compound  space group  system  functional  remark  result
monoclinic CsRb3Tl2In2Te4  Pm, #6  -  hybrid DFT (HSE06)  -  calculated E_gap 1.54 eV
orthorhombic Cr8NiPd  Cmmm, #65  -  DFT-PBEsol  doubtful  average nearest-neighbor distance around Pd (CN = 8) 2.506 angstrom
tetragonal BaAu2Si2  I4/mmm, #139  -  vdW-DF-cx  -  formation energy per atom -0.50 eV atom⁻¹
monoclinic InGa2AlP4  Cm, #8  -  DD-r2SCANH  -  calculated minimum direct energy gap 2.597 eV
monoclinic Mg2Ge2PBi3  C2, #5  applied [001]–[010] shear of +2.25%  M11  doubtful  calculated E_gap 3.77 eV
monoclinic Ca2HfZrSbP3  Pm, #6  -  DFT (r2SCAN)  -  average DOS within approximately ±0.4 eV of the Fermi level 0.163 states/eV per atom; ω_max(Γ) of the simulation cell 314.7 cm-1; formation energy referenced to the P2/m phases of Ca2HfZrSb4 and Ca2HfZrP4 46.51 meV/atom
orthorhombic InAl2P2N  Imm2, #44  -  MN15-L  -  calculated E_gap 1.49 eV
tetragonal Zr2GeAsTe2  P-4m2, #115  -  HSE06+D3(BJ)  without LO-TO splitting  highest phonon wavenumber at q = 0 (without LO–TO splitting) 267 cm-1